When Ba3Zr2S7 in P21/m, #11 is calculated with r2SCAN+rVV10, the dielectric factor 1/ε∞ − 1/ε_0 in the Fröhlich cooling rate is 0.1117.